crystal	case	method	remark	result
OH-terminated amorphous SiO2 (4.1 OH nm⁻²)	reaction O-H* + butanal → O-(butanal·H)*, 1.45 nm² cell, gas at 10 Pa	transition-state theory on HSE06-D3(BJ)//r2SCAN+rVV10	r2SCAN+rVV10 missed its lab check on sticking probabilities; one patch of a glass that a learned potential made; the slab has a lower form	activation energy of the reaction from the adsorbed state, from the local Arrhenius slope at 250 °C 1.29 eV; log k (base 10, k in s⁻¹) for the surface reaction from the adsorbed state at 250 °C 0.0; lg(k_rev/s⁻¹), T = 250 °C 5.3; lg(rf / s⁻¹) per site, reverse reaction excluded, T = 250 °C -2.7
amorphous HfO2 with 6.7 OH per nm²	reaction [C5H7O2]* + Hf(NMe2)4 → NMe2* + [C5H7O2]Hf(NMe2)3* (Hf(NMe2)4 = tetrakis(dimethylamido)hafnium) at a full inhibitor layer of acetylacetone (enol) (bound by Hacac + OH* → C5H7O2* + H2O; 3.3 per nm²), 1.19 nm² cell, gas at 10 Pa	transition-state theory on r2SCAN+rVV10	not checked against measurements; from a constrained structure, not a true saddle; one patch of a glass that a learned potential made; with estimated vibrations	activation energy of the reaction from the adsorbed state, from the local Arrhenius slope at 250 °C 1.95 eV; log10 of the pre-exponential factor for the reaction from the adsorbed state in s⁻¹ at 250 °C 8.7; log k (base 10, k in s⁻¹) for the surface reaction from the adsorbed state at 250 °C -10.1; log10 of the reactive sticking coefficient at 250 °C -23.1
bare TiN(100) surface	reaction SiMe3(NMe2) → C5H14NSi* + H* (by C-H scission, on the surface's metal atoms; SiMe3(NMe2) = (dimethylamino)trimethylsilane), 1.16 nm² cell, gas at 10 Pa	transition-state theory on optB88-vdW//r2SCAN+rVV10	r2SCAN+rVV10 missed its lab check on sticking probabilities	activation energy of the reaction from the adsorbed state, from the local Arrhenius slope at 250 °C 1.41 eV; log k (base 10, k in s⁻¹) for the surface reaction from the adsorbed state at 250 °C -1.3; lg(k_rev/s⁻¹), T = 250 °C 1.5; log10 of the reactive sticking coefficient at 250 °C -10.5
bare copper(111)	reaction MoCl5 → MoCl4* + Cl* at a full inhibitor layer of acetic acid (bound by AcOH → C2H3O2* + ½ H2; 6.7 per nm²), less one molecule per cell,, 1.48 nm² cell, gas at 10 Pa	transition-state theory on optB88-vdW//r2SCAN+rVV10	not checked against measurements; from a constrained structure, not a true saddle; the adsorbed precursor is ionized, so this holds only at about one per cell; the inhibitors move aside, over an unknown barrier; the top may be a constrained point on the way into the layer; with estimated vibrations	activation energy of the reaction from the adsorbed state, from the local Arrhenius slope at 400 °C 0.26 eV; log k (base 10, k in s⁻¹) for the surface reaction from the adsorbed state at 400 °C 11.2; lg(rf / s⁻¹) per site, reverse reaction excluded, T = 400 °C 4.1
bare ruthenium(0001)	reaction RuCp2 → C10H9Ru* + H* (by C-H scission; RuCp2 = bis(cyclopentadienyl)ruthenium) at a full inhibitor layer of ethanol (bound by EtOH → C2H5O* + ½ H2; 5.7 per nm²), less one molecule per cell,, 1.57 nm² cell, gas at 10 Pa	transition-state theory on r2SCAN+rVV10	not checked against measurements; from a constrained structure, not a true saddle; the inhibitors move aside, over an unknown barrier; the top may be a constrained point on the way into the layer; with estimated vibrations	activation energy of the reaction from the adsorbed state, from the local Arrhenius slope at 250 °C 0.27 eV; log10 of the pre-exponential factor for the reaction from the adsorbed state in s⁻¹ at 250 °C 12.1; log k (base 10, k in s⁻¹) for the surface reaction from the adsorbed state at 250 °C 9.5; lg(k_rev/s⁻¹), T = 250 °C 10.7; log10 of the reactive sticking coefficient at 250 °C -1.6
a-Si3N4 with 4.3 NH2/nm² and 4.3 NH/nm²	reaction N-H* + SiMe3Cl → N-SiMe3* + HCl (SiMe3Cl = chlorotrimethylsilane), 1.16 nm² cell, gas at 10 Pa	transition-state theory on optB88-vdW//r2SCAN+rVV10	r2SCAN+rVV10 missed its lab check on sticking probabilities; its edge-sharing tetrahedra may be unusually reactive; one patch of a glass that a learned potential made; the slab has a lower form	activation energy of the reaction from the adsorbed state, from the local Arrhenius slope at 250 °C 0.93 eV; log k (base 10, k in s⁻¹) for the surface reaction from the adsorbed state at 250 °C 1.5; log10 of the reactive sticking coefficient at 250 °C -9.3
bare tungsten(110)	reaction MoO2Cl2 → MoOCl2* + O* at a full inhibitor layer of pyridine (bound by pyridine → C5H4N* + ½ H2; 4.7 per nm²), less one molecule per cell,, 1.48 nm² cell, gas at 10 Pa	transition-state theory on r2SCAN+rVV10	not checked against measurements; from a constrained structure, not a true saddle; the inhibitors move aside, over an unknown barrier; the rate leaves out the wait in a deeper state, so may be far too fast; the top may be a constrained point on the way into the layer; with estimated vibrations	activation energy of the reaction from the adsorbed state, from the local Arrhenius slope at 400 °C 1.44 eV; log10 of the pre-exponential factor for the reaction from the adsorbed state in s⁻¹ at 400 °C 13.6; log k (base 10, k in s⁻¹) for the surface reaction from the adsorbed state at 400 °C 2.8; lg(k_rev/s⁻¹), T = 400 °C -12.4; log10 of the reactive sticking coefficient at 400 °C 0.0
amorphous Al2O3 with 7.2 OH per nm²	reaction [C2H3O2]* + HfCl4 → Cl* + [C2H3O2]HfCl3* at a full inhibitor layer of acetic acid (bound by AcOH + OH* → C2H3O2* + H2O; 5.4 per nm²), 1.11 nm² cell, gas at 10 Pa	transition-state theory on r2SCAN+rVV10	not checked against measurements; one patch of a glass that a learned potential made; the reference layer relaxed to a lower form; the slab has a lower form; with estimated vibrations	activation energy of the reaction from the adsorbed state, from the local Arrhenius slope at 250 °C 2.12 eV; log10 of the pre-exponential factor for the reaction from the adsorbed state in s⁻¹ at 250 °C 13.1; log k (base 10, k in s⁻¹) for the surface reaction from the adsorbed state at 250 °C -7.3; lg(k_rev/s⁻¹), T = 250 °C 12.6; lg(rf / s⁻¹) per site, reverse reaction excluded, T = 250 °C -7.3
bare molybdenum(110)	reaction MoO2Br2 → MoO2Br* + Br* at a full inhibitor layer of bis(dimethylamino)dimethylsilane (bound by SiMe2(NMe2)2 → SiC6H17N2* + ½ H2; 2.0 per nm²), less one molecule per cell,, 1.54 nm² cell, gas at 10 Pa	transition-state theory on rev-vdW-DF2//r2SCAN+rVV10	not checked against measurements; an unconfirmed saddle; with estimated vibrations	activation energy of the reaction from the adsorbed state, from the local Arrhenius slope at 400 °C 0.45 eV; log k (base 10, k in s⁻¹) for the surface reaction from the adsorbed state at 400 °C 9.8; lg(rf / s⁻¹) per site, reverse reaction excluded, T = 400 °C 4.1